Calculated properties

AgCu7P8N16 in I-4, (100) surface
functional: r²SCAN
surface energy γ: 1.61 J/m2

Ni7GeC32O32 in R3
functional: r2SCAN+rVV10
heat of formation: -0.58 eV per atom